Simulation summary

With HSE06 hybrid DFT, we obtain for tetragonal beryllium sulfate (I-4) a calculated minimum direct band gap of 9.20 eV, a density of 2.42 g/cm3 and an energy above the convex hull of competing phases of -208 meV per atom. Experimentally, it has a density of 2.443 g/cm³ (tetragonal). Calculations on Zn4AlSbTe4 (I-4) with HSE06 hybrid DFT yield a calculated minimum direct band gap of 2.02 eV. With HSE06 hybrid DFT, we obtain for defect chalcopyrite zinc gallium selenide (I-4) a calculated minimum direct band gap of 2.39 eV. Measurements on ZnGa2Se4 (I-4) find a band gap of 2.2 eV (defect chalcopyrite, 298 K, approximate). With r2SCAN+rVV10, we obtain for monoclinic BaRu$_{2}$O$_{7}$ (C2) a calculated minimum direct band gap of 0.89 eV.